First-principles data

Calculations on an O vacancy holding one H in amorphous In-Sb oxide (In:Sb = 5:1) (mean over sites, Fermi level at the conduction band minimum, against ½O2 and ½H2) with r2SCAN (remark: a learned potential made the glass; not checked against measurements) yield a defect formation energy, q = +1 of 2.63 eV.
With r2SCAN, we obtain for O at an interstitial site in amorphous In-Ga-Zn oxide (In:Ga:Zn = 3:1:1 at. ratio) (site in which it sits as a peroxide ion with charge 0, one O having In neighbours at 2.23, 2.26 Å and the other In at 2.08 Å plus Ga at 2.14 Å, Fermi level at E_CBM, μ_O = ½E_tot(O2)) (remark: a learned potential made the glass; not checked against measurements, and a related check on crystals missed; one site in one model; includes a lasting rearrangement of the glass) a defect formation energy, q = -2 of -0.32 eV.
Calculations on Al(CH3)2 adsorbed on Al-terminated γ-TiAl(110) precovered with 4.4 N(CH3)2 per nm² (1.37 nm² cell) with rev-vdW-DF2 (remark: this method missed its lab check on clean surfaces; the layer rearranges into a higher form than its reference, and a lower one may exist) yield a formation energy with Al(s), CH4(g) and H2(g) as reference states of 0.87 eV.
With r2SCAN, we obtain for an O vacancy near the interface between monoclinic ZrO2(001) and amorphous SiO2, ZrO2 on top (1.9 Å into the amorphous SiO2 from interface 2, at a site bonded to 2 Si, Fermi level at the VBM of monoclinic ZrO2, against O2 molecules) (remark: one site in one model; not checked against measurements) a formation energy (q = +1) of 4.88 eV and a formation energy (q = 0) of 5.44 eV.
With HSE06, we obtain for a substitutional nitrogen impurity (N_O) in an amorphous oxide of In and Zn in the atomic ratio 1:5 (O site, pre-defect bonds 2.08/2.08 Å to Zn and 2.20/2.31 Å to In, E_F = E_C, vs. ½N2 and ½O2) (remark: a learned potential made the glass; not checked against measurements, and a related check on crystals missed; one site in one model; includes a lasting rearrangement of the glass) a defect formation energy, q = +1 of 5.06 eV.
With RPBE//rev-vdW-DF2, we obtain for Ni(acac) adsorbed on Al-terminated NiAl(100) (acac: acetylacetonate) (remark: the same calculation in rev-vdW-DF2 missed its lab check) an energy of formation from Ni(s), CH4(g), H2O(g) and H2(g) of 4.06 eV.
With RPBE//rev-vdW-DF2, we obtain for CH2NC on η2-CuAl(001), Al/Cu termination, axes chosen so that b < c < a (remark: the same calculation in rev-vdW-DF2 missed its lab check) a formation energy w.r.t. CH4(g) + NH3(g) + H2(g) of 4.14 eV.
With optB88-vdW//rev-vdW-DF2, we obtain for CH2CH2I adsorbed on Ru(0001) precovered with 2.9 tmm per nm² (1.02 nm² cell, tmm: trimethylenemethane) (remark: the same calculation in rev-vdW-DF2 missed its lab check on clean surfaces; an adsorbed state may be short-lived) a formation energy w.r.t. CH4(g) + HI(g) + H2(g) of 1.96 eV.
Calculations on N on O's site near the interface of amorphous HfO2 on amorphous InGaZn4O7 (0.7 Å into the amorphous HfO2 from interface 2, at a site bonded to 3 Hf, Fermi level at the VBM of amorphous InGaZn4O7, against N2 molecules and O2 molecules) with HSE06 (remark: one site in one model; includes a wider rearrangement of the stack; not converged with the cell's size; its depth differs with its charge; not checked against measurements) yield a formation energy (q = +5) of -6.06 eV and a formation energy (q = +3) of -1.33 eV.
Calculations on Si/Ti-terminated Ti5Si3(0001) with adsorbed C2 with rev-vdW-DF2 (remark: this method missed its lab check; the program warned about an electronic state; an adsorbed atom has sunk below the surface) yield a formation energy with CH4(g) and H2(g) as reference states of 0.78 eV.
Calculations on CHCHCH adspecies on the Si termination of Mo5Si3(110) with r²SCAN+rVV10//rev-vdW-DF2 (remark: the same calculation in rev-vdW-DF2 missed its lab check) yield a formation energy with CH4(g) and H2(g) as reference states of 3.23 eV.
With HISS, we obtain for substitutional Si on the C site near the interface of SiO2 on the polar faces of 4H-SiC, model 3 (3.0 Å into the 4H-SiC from interface 2, the C face, (000-1), of 4H-SiC against SiO2, at a site bonded to 4 Si, Fermi level at the VBM of 4H-SiC, against Si and graphite) (remark: one site in one model; not checked against measurements) a formation energy (q = +2) of 3.85 eV, a formation energy (q = +1) of 3.76 eV, a formation energy (q = 0) of 4.33 eV and a formation energy (q = -1) of 7.82 eV.
Calculations on a substitutional fluorine impurity (F_O) in an amorphous oxide of Ga and Zn in the atomic ratio 1:1 (site: O, original coordination: 3 Ga (1.85, 1.86, 1.87 Å), Fermi level: CBM, reference states: ½F2 and ½O2) with HISS (remark: a learned potential made the glass; not checked against measurements; one site in one model; the ion has left its site, so it's more like an interstitial near a neutral vacancy; includes a lasting rearrangement of the glass) yield a defect formation energy, q = -1 of 0.27 eV.
Calculations on interstitial O near the interface of Al2O3 on Ge(001) (0.6 Å into the Ge from interface 2, the lower (001) face of Ge against Al2O3, bonded to 2 Ge at charge 0, bonded to 1 Al + 2 Ge at charge -2, Fermi level at the VBM of Ge, against O2 molecules) with HISS (remark: one site in one model; not converged with the cell's size; not checked against measurements) yield a formation energy (q = 0) of -2.44 eV.
With rev-vdW-DF2, we obtain for O atom adsorbed on Rh(211) at an O precoverage of 7.9 nm⁻² (slab cell with a surface area of 1.78 nm²) (remark: this method missed its lab check on clean surfaces; the layer rearranges into a higher form than its reference, and a lower one may exist) a formation energy with H2O(g) and H2(g) as reference states of 0.97 eV.
With RPBE//rev-vdW-DF2, we obtain for H adatom on Mo(110) precovered with 3.6 PF3 per nm² (slab cell with a surface area of 1.12 nm²) (remark: the same calculation in rev-vdW-DF2 missed its lab check on clean surfaces) a formation energy referenced to gas-phase H2 of -0.56 eV and an adsorption energy difference from the bare surface (positive if weaker) of 0.02 eV.
Calculations on atomic H adsorbed on Si-terminated NiSi2(111) precovered with 3.5 CH3 per nm² (1.15 nm² cell) with optB88-vdW//rev-vdW-DF2 (remark: the same calculation in rev-vdW-DF2 missed its lab check on clean surfaces) yield a formation energy referenced to gas-phase H2 of -0.27 eV and an adsorption energy difference from the bare surface (positive if weaker) of 0.03 eV.
With DD-PBE0, we obtain for H at an interstitial site in amorphous In-Sn-Zn oxide (In:Sn:Zn = 1:1:1 at. ratio) (average over sites, Fermi energy at the conduction band bottom, with respect to ½H2) (remark: a learned potential made the glass; not checked against measurements; some of its traps are shallow in r2SCAN, and may ionise in a larger cell) a defect formation energy, q = -1 of 0.46 eV.
With HSE06, we obtain for missing oxygen atom in amorphous In-Ga-Zn oxide with In, Ga and Zn in the atomic ratio 3:2:1 (mean over 4 O sites surrounded by 4 In, E_F at the conduction-band minimum, referenced to ½O2) (remark: a learned potential made the glass; not checked against measurements) a defect formation energy, q = +2 of 2.96 eV.
With rev-vdW-DF2, we obtain for CH2CHCHCH adspecies on the Al termination of Ni2Al3(10-11) (remark: this method missed its lab check) a formation energy with CH4(g) and H2(g) as reference states of 3.08 eV.
With optB88-vdW//rev-vdW-DF2, we obtain for SiHI2 adsorbed on Ni-terminated δ-Ni2Si(100) (axes b < a < c) precovered with 2.9 PF3 per nm² (1.05 nm² cell) (remark: the same calculation in rev-vdW-DF2 missed its lab check on clean surfaces; the layer rearranges into a higher form than its reference, and a lower one may exist) a formation energy w.r.t. HI(g) + SiH4(g) + H2(g) of -3.56 eV.
With optB88-vdW//rev-vdW-DF2, we obtain for atomic H adsorbed on Al-terminated Al3Ta(110) precovered with 6.5 I per nm² (1.4 nm² cell) (remark: the same calculation in rev-vdW-DF2 missed its lab check on clean surfaces; the surface itself rearranges; the layer rearranges into a lower form than its reference) a formation energy referenced to gas-phase H2 of -0.12 eV and an adsorption energy difference from the bare surface (positive if weaker) of -0.17 eV.
Calculations on CH2CHCH2 adsorbed on Al/Co-terminated CoAl(110) precovered with 6.6 AlCl per nm² (0.91 nm² cell) with optB88-vdW//rev-vdW-DF2 (remark: the same calculation in rev-vdW-DF2 missed its lab check on clean surfaces; an adsorbed state may be short-lived) yield a formation energy with CH4(g) and H2(g) as reference states of 3.31 eV and an adsorption energy difference from the bare surface (positive if weaker) of 1.28 eV.
Calculations on SiClI on a NiSi(010) surface terminated by both Ni and Si atoms (indexed with b < a < c) with optB88-vdW//rev-vdW-DF2 (remark: the same calculation in rev-vdW-DF2 missed its lab check) yield an E_f (vs. HCl(g), SiH4(g), HI(g), H2(g)) of -3.06 eV.
With r²SCAN+rVV10//rev-vdW-DF2, we obtain for adsorbed SiCH3 on θ-CuAl2(101) with mixed Al/Cu termination (remark: the same calculation in rev-vdW-DF2 missed its lab check) a formation energy w.r.t. CH4(g) + SiH4(g) + H2(g) of 0.18 eV.
With r²SCAN+rVV10//rev-vdW-DF2, we obtain for Ir(cod)Cp adsorbed on Ir(100) (cod: 1,5-cyclooctadiene) (remark: the same calculation in rev-vdW-DF2 missed its lab check) a formation energy (against Ir(cod)Cp(g)) of -2.21 eV and a formation energy with Ir(s), CH4(g) and H2(g) as reference states of 13.84 eV.
Calculations on a Si vacancy near the interface of nitrided SiO2 on Si(110) (in Si, 2.7 Å from interface 1, site coordinated by 4 Si, E_F at the Si VBM, chemical potential referenced to Si) with HSE06 (remark: one site in one model; a nearby site is lower; a lower state of another sort isn't counted; includes a wider rearrangement of the stack; its rebonding leaves an atom further out short of a bond; not converged with the cell's size; not checked against measurements) yield a formation energy (q = +2) of 2.79 eV and a formation energy (q = +1) of 2.70 eV.
With HSE06, we obtain for N_O near the a-HfO2/a-In3GaZn2O8 interface (2.6 Å into the amorphous In3GaZn2O8 from interface 1, at a site bonded to 3 In + 1 Zn, Fermi level at the VBM of amorphous In3GaZn2O8, against N2 molecules and O2 molecules) (remark: one site in one model; not checked against measurements) a formation energy (q = 0) of 5.06 eV and a formation energy (q = -1) of 6.34 eV.
With r²SCAN+rVV10//rev-vdW-DF2, we obtain for an atomic H adsorbate on the Si termination of NbSi2(10-12) after preadsorption of I to an areal density of 5.2 atoms/nm² (slab cell with a surface area of 1.53 nm²) (remark: the same calculation in rev-vdW-DF2 missed its lab check on clean surfaces) a formation energy referenced to gas-phase H2 of -0.29 eV and an adsorption energy difference from the bare surface (positive if weaker) of 0.26 eV.
Calculations on an H interstitial near the interface of pseudomorphic Al0.25Ga0.75As with GaAs(001) (5.7 Å into the GaAs from interface 1, bonded to 1 As + 1 Ga at charge +1, bonded to 1 Ga at charge -1, Fermi level at the VBM of GaAs, against H2 molecules) with HSE06 (remark: one site in one model; its depth differs with its charge; not checked against measurements) yield a formation energy (q = -1) of 2.42 eV.
With HSE06, we obtain for interstitial fluorine in amorphous indium zinc oxide (In:Zn = 2:1) (mean over 4 sites with 2 In around the defect's anion, Fermi level at the conduction band minimum, against ½F2) (remark: a learned potential made the glass; not checked against measurements) a defect formation energy, q = -1 of -2.82 eV.
Calculations on adsorbed SiIN(CH3)2 on the Mo–Si-terminated t-MoSi2(110) surface (t = tetragonal) with r²SCAN+rVV10//rev-vdW-DF2 (remark: the same calculation in rev-vdW-DF2 missed its lab check; an adsorbate has partly split; some starts fell apart, so it may be short-lived) yield a ΔE_f (references: CH4(g), NH3(g), SiH4(g), HI(g), H2(g)) of -0.85 eV.